Calculated properties

Crystal, Space group, System, Functional, Remark, Result
HfSiO4, P21, "-3% biaxial strain in the (001) plane, other dimensions held", DFT (PBEsol), -, nearest-neighbor distance averaged over all atoms 1.723 Å; shortest bond length from Hf to its first coordination sphere 1.919 Å; d_max from Hf to its first coordination shell 1.947 Å
ZrSnSe4, I-4, +3% biaxial strain in the (110) plane, DFT (PBEsol), -, unit-cell edge length c 11.25 Å; ρ 4.657 g/cm3; nearest-neighbor distance averaged over all atoms 2.541 Å; shortest bond length from Sn to its first coordination sphere 2.554 Å; d_max from Sn to its first coordination shell 2.560 Å; (110) out-of-plane strain -2.214 %
HfPdSe4, P2/m, on the lattice of HfPdTe4, LAK, doubtful: the gap is so narrow that the bands may be crossed or inverted, calculated E_gap 0.14 eV
YInSc2O6, R32, -, SevenNet-0 (machine-learned potential), -, wavenumber of the lowest-lying optical phonon at the Brillouin zone centre (negative if imaginary) -175.0 cm-1
zinc-blende ZnS, -, "(001) biaxial strain, ε = +0.5%", Stillinger-Weber (force field), -, wavenumber of the lowest-lying optical phonon at the Brillouin zone centre (negative if imaginary) 471.4 cm-1
zinc-blende molybdenum mononitride, -, -, DFT (PBE), doubtful: it includes the strain energy of another functional's geometry, energy relative to the P63mc phase 335.6 meV per atom
β-hafnium nitride iodide, -, -, optB88-vdW, -, wavenumber of the lowest-lying optical phonon at the Brillouin zone centre (negative if imaginary) 61.64 cm-1
Cu2HfWO6, R-3, -, DFT (PBEsol), doubtful, unit-cell edge length c 14.23 Å; average Hf-site bond length (6 nearest neighbors) 2.092 Å